Computed values

According to DFT-PBEsol, Ga3Co6Nb2Ta (Immm) has a density of states within about 0.4 eV of the Fermi energy of 0.511 states/eV per atom, a degree of spin polarisation around EF of 6.43 %, a VRH shear modulus G of 91.93 GPa, an E_Hill of 242.0 GPa, a highest zone-center phonon frequency of the computed cell of 253.9 cm^-1 and a maximum site-projected spin moment of 1.015 μB.

According to DFT-HSE06, MoP2 (Cmc2_1) (-2% biaxial strain in the (100) plane) has an atomic volume of 14 Å³ per atom.